DFT results

amorphous InGaZnO4 of low density (5.24 g/cm³), Ga atom (bonded to 4 O; 3.42 Å from the defect) at an O vacancy holding two H (charge +2; as one H on metal and a hydroxyl; the missing O was bonded to 2 Ga and 2 Zn; nearest metals Ga at 1.8 Å, Ga at 1.9 Å, Zn at 2.6 Å, Zn at 3.4 Å and Zn at 3.6 Å) | LAK on r2SCAN geometries (remark: such values missed their lab check; a learned potential made the glass; includes a lasting rearrangement of the glass) | ⁷¹Ga quadrupolar coupling constant C_Q -11.3 MHz